First-principles data

- NbCaLi (P4/nmm): r2SCAN density 3.05 g/cc, cohesive energy per atom 3.22 eV/atom
- TaGeAs (P4/nmm): r2SCAN density 10.74 g/cc, energy relative to competing phases 33 meV/atom, cohesive energy per atom 5.29 eV/atom, density of states at the Fermi level 0.26 per eV per atom